Task: estimate the mTASK result for ordered Mg0.5Zn0.5MoN2 (space group P-3m1, trigonal) (-3.6% uniaxial strain along [0001]).
Answer: calculated energy gap 0.8 eV

Q: What does PET-OMat-S (machine-learned potential) give for Ga3Nb4 (space group I4/mmm, tetragonal)?
A: The elastic stiffness coefficient c44 is 8.61 GPa and the Poisson's ratio νH in the Hill approximation is 0.406.

Q: What does DFT-r2SCAN give for CuNiPd2Sn4 (space group C2/m, monoclinic) (-2.4% uniaxial strain along [001])?
A: The a-axis lattice constant is 12.72 Å, the b-axis lattice constant is 4.078 Å, the c lattice constant is 6.867 Å, the ρ is 8.928 g/cm^3, the mean nearest-neighbor separation is 2.610 Å and the minimum first-shell coordination distance d_min of Pd is 2.640 Å.

Task: estimate the rev-vdW-DF2 result for N (space group P63/mmc, hexagonal) (at 1 GPa) (remark: doubtful).
Answer: orientationally averaged effective hole mass (harmonic average) 2.696 mₑ

Task: estimate the SevenNet-l3i5 (machine-learned potential) result for Cr5Sn (space group Cmmm).
Answer: mean atomic volume 13 Å³/atom

Q: What does HSE12 give for Cr3Cu2S8V (space group R-3m, rhombohedral)?
A: The electronic DOS in a window of about ±0.4 eV centered on the Fermi energy is 0.204 states/eV per atom, the spin polarisation near the Fermi level is 51.46 % and the largest on-site spin moment is 2.986 μ_B.

Q: What does SCAN give for Al2MnRu3 (space group P4/mmm, tetragonal) (on the lattice of MnCo3Al2)?
A: The net spin moment is 0.4 μ_B/atom.

Q: What does DFT-r2SCAN give for ordered YTa0.5Nb0.5Pb (space group P-4m2, tetragonal)?
A: The ρ is 9.793 g/cm^3, the mean nearest-neighbor separation is 3.021 Å, the a-axis lattice constant is 4.244 Å, the c lattice constant is 8.153 Å and the average distance from the Pb site to its 9 nearest neighbors is 3.059 Å.

Q: What does MACE-MPA-0 (machine-learned potential) give for In2SnSe (space group Amm2)?
A: The G_VRH is 6.85 GPa, the Young's modulus (Voigt–Reuss–Hill average) is 19.03 GPa, the max. Γ phonon freq. (computed cell) is 175.1 cm^-1, the energy difference ΔE with respect to the I-42d ordered configuration is 28.92 meV/atom, the Poisson's ratio νH in the Hill approximation is 0.389 and the isotropic aggregate VP is 2.723 km s⁻¹.

Q: What does LAK give for CFe2Sc2Sn2 (space group C2/m, monoclinic) (no spin) (remark: doubtful: it includes the strain energy of another functional's geometry)?
A: The energy relative to the ferromagnetically initialized state is 1002 meV per Fe atom.

Q: What does TM give for AuLa2LiO2S2 (space group P-4m2, tetragonal)?
A: The enthalpy of formation is -2.3 eV atom⁻¹.

Task: estimate the evGW0@r2SCAN result for MoH3F3 (space group R3m).
Answer: calculated smallest direct gap 5.814 eV

Q: What does DFT-HSE06 give for AlI4O12Rb (space group C2, monoclinic)?
A: The mean atomic volume is 17 Å³/atom.

Q: What does MACE-MPA-0 (machine-learned potential) give for Pt6Ta7 (space group R-3m, rhombohedral) (-1% uniaxial strain along [11-20])?
A: The strain energy is 1.477 meV/atom and the uniaxial stress (tension positive) is -2.887 GPa.

Q: What does DFT-PBEsol give for FrKMnF5 (space group Pmmm) (+5.4% shear strain between [001] and [100])?
A: The net spin moment is 0.0 μ_B/atom.

Q: What does PBE0-1/3 give for MgZn7Se8 (space group I-42m)?
A: The calculated energy gap is 3.7 eV.

Task: estimate the SevenNet-0 (machine-learned potential) result for F6ScTl (space group R-3, rhombohedral) (remark: doubtful: it relaxed to a cell whose proportions differ from the given one's by over 8%).
Answer: elastic stiffness coefficient c44 43.40 GPa, Poisson's ratio νH in the Hill approximation 0.172, isotropic aggregate VP 3.852 km s⁻¹, speed of sound (shear waves, polycrystal) 2.425 km s⁻¹ and ΘD (elastic) 301.8 K

Task: estimate the PET-OMat-S (machine-learned potential) result for GaInMgO6Zn2 (space group Pm, monoclinic) (+0.5% biaxial strain in the (001) plane).
Answer: mean atomic volume 12 Å³/atom

Q: What does DFT-PBEsol give for Al5CoMn4 (space group P4/mmm, tetragonal) (-0.5% biaxial strain in the (001) plane)?
A: The mean atomic volume is 12 Å³/atom.

Task: estimate the DFT-r2SCAN result for C5Si2TaTi2 (space group P3m1, trigonal).
Answer: electronic DOS in a window of about ±0.2 eV centered on the Fermi energy 0.369 states/eV per atom, G_VRH 79.47 GPa, Young's modulus (Voigt–Reuss–Hill average) 209.4 GPa, elastic stiffness coefficient c11 339.0 GPa, elastic stiffness coefficient c12 120.6 GPa and elastic stiffness coefficient c13 122.1 GPa

Q: What does DFT-PBEsol give for HfN6Y5 (space group C2/m, monoclinic)?
A: The B0 is 188 GPa.

Task: estimate the DFT-r2SCAN result for BaCu2MgP2 (space group P-3m1, trigonal).
Answer: a-axis lattice constant 4.067 Å, c lattice constant 7.827 Å, ρ 5.194 g/cm^3 and mean nearest-neighbor separation 2.573 Å

Q: What does DFT-PBEsol give for DyLi2Pb (space group Fm-3m, cubic) (remark: doubtful)?
A: The mean atomic volume is 20 Å³/atom.

Task: estimate the OFR2 result for SrPbMo2O8 (space group I-4) (-1.6% uniaxial strain along [001]).
Answer: mean atomic volume 14 Å³/atom